Calculated properties

formula, symmetry, functional, remark, bulk modulus K [GPa]
RbLiCdSe2, "I-4m2, tetragonal", DFT-PBEsol, -, 24
Sr4FeCo3N8, Cm, PET-OMat-S (machine-learned potential), -, 90
Pd2Au8Ag, "C2/m, monoclinic", EAM (force field), -, 165
Mg2CdO3, "P2/m, monoclinic", SevenNet-l3i5+D3(BJ) (machine-learned potential), -, 155
Mo2Cr3C2, "C2/m, monoclinic", DFT-PBEsol, -, 327
Pd4Cu3Ga2, "P-3m1, trigonal", DFT-PBEsol, -, 179
Sc4Ga2O, "I4/mmm, tetragonal", DFT-PBEsol, -, 94
CuAu3In5Sn3, "Cm, monoclinic", MACE-MPA-0 (machine-learned potential), -, 59
SrVAlS4, "P4/nbm, tetragonal", PET-OMat-S (machine-learned potential), -, 32
NbRu2Zn, "Immm, orthorhombic", DFT-PBEsol, -, 242
PdPS, "P2_13, cubic", PET-OMat-S (machine-learned potential), -, 102
Cd2Zn3S3Se2, "Imm2, orthorhombic", PET-OMAD-S+D3(BJ) (machine-learned potential), -, 69
Cs2ZnSnTe2Se2, "C2, monoclinic", DFT (LDA), -, 24
V5Ir, "Cmmm, orthorhombic", PET-MAD-S 1.6 (machine-learned potential), -, 185
Ta4Pt4Si3Ge, Cm, MACE-MPA-0 (machine-learned potential), -, 161
ordered Cd0.5Zn0.5S, "I-42d, tetragonal", Stillinger-Weber (force field), -, 72
Sr2Zn3, "Cmce, orthorhombic", PET-MAD-S 1.6 (machine-learned potential), -, 34
Nb2WRh3Al6, "Cmmm, orthorhombic", DFT-HSE06, -, 190
Rb2SSe2, "Cmc2_1, orthorhombic", PET-OMat-S (machine-learned potential), -, 11
Co7Pt3, C2/m, DFT-r2SCAN, -, 211
Sr2RuCuO6, "I4/m, tetragonal", DFT-PBEsol, -, 135
SrSnS3, "R-3, rhombohedral", MACE-MPA-0+D3(BJ) (machine-learned potential), -, 56
Ag3Rh3Co6Al4, Cm, PET-OMat-S (machine-learned potential), -, 150
MnFe3Ni2, "C2/m, monoclinic", DFT-PBEsol, doubtful, 200